theta-Al2O3, Hf–Hf defect pair (HfAl–HfAl), ground-state configuration in each charge state / DFT-HSE06 (remark: the pair may not be bound; not checked against measurements) / lowest eigenvalue of the elastic dipole tensor in charge state +2, with the Fermi level at the VBM (positive for lattice expansion) 23.7 eV / intermediate principal value of the force dipole tensor (elastic dipole, positive for dilation of the crystal) in the +2 charge state, EF at the valence band top 27.9 eV / maximum principal elastic dipole, charge +2, EF − E_VBM = 0 (positive for expansion) 32.7 eV
one He atom on free-standing graphene with a 16-atom hole (four rings, fused as in pyrene) whose 10 rim atoms are replaced by O / r²SCAN+rVV10 (remark: r2SCAN+rVV10 missed its lab check on the few such cases measured) / ΔE_ads in the physisorption well (negative when bound) -0.009 eV
intermediate in the aqueous cleavage of the Ga-N bond of Ga(NH2)2(NH3)-NHGa(NH2)2(NH3) (a cluster model of GaN) by H2O2 (keeping its O-O bond), 3 further explicit waters, etchant at 1 mol/L, a path on which the metal first binds the new group; at this point: with the bond whole and a new group other than water on the metal / B3LYP-D4/C-PCM / length of the Ga–N bond to the leaving group 2.062 Å
unmodified ZrO2(001) in the monoclinic phase, ordered monolayer of the amine C18H39N (R-NH2 → RNH2*, R = octadecyl), grafting density 2.48 molecules/nm², 2 per simulation cell / BEEF-vdW on rev-vdW-DF2 geometries (remark: not checked against measurements; the surface may rebuild to a lower form; includes a rearrangement of the surface) / average reaction energy per adsorbate (uncoated surface and gas as reference, negative = favourable) -2.27 eV
zinc-blende GaAs, Ga–Ga defect pair (GaAs–GaAs), charge -2, atom: Ga with 4 Ga at 2.37 to 2.50 Å, part of the defect / r²SCAN ΔSCF (remark: such values missed their lab check, which had only other elements; one k-point can split like atoms by about 0.3 eV) / initial-state contribution to the Ga 2p core-level shift relative to the perfect crystal -1.25 eV
unmodified HfO2(001) in the monoclinic phase, ordered monolayer of the carboxylic acid C7HF5O2 (R-COOH → RCOO* + H*, R = pentafluorophenyl, H* on a surface anion) / optB88-vdW on rev-vdW-DF2 geometries (remark: not checked against measurements; the surface may rebuild to a lower form; a small difference, which magnifies errors; at one density or more, includes a rearrangement of the surface) / incremental reaction energy per added molecule (2.53 → 3.79 nm⁻², negative if exothermic) -2.8 eV
bixbyite In2O3 [Ia-3], In-site Co (CoIn), charge -1, spin 3/2, on the In site with 6 O at a mean 2.19 Å, about C2 symmetry, nucleus: In with 6 O at 2.15 to 2.21 Å, 3.33 Å from the atom with the most spin, mean of 2 alike / PBEsol on HSE06 geometries (remark: the isotropic part lacks core polarization) / A_iso(¹¹⁵In) -32.3 MHz / ¹¹⁵In dipolar hyperfine coupling T (A∥ = A_iso + 2T) 0.28 MHz
triclinic ordered GeSe0.75S0.25 [P-1], Ge-site Nb (NbGe), ordered alloy, Wyckoff 2i, site coordination 1 S + 2 Se, d_avg = 2.53 Å / r²SCAN+rVV10 with HSE06 band edges (remark: such peaks were too low in GaN) / vertical emission energy for radiative electron capture by the +1 state 0.42 eV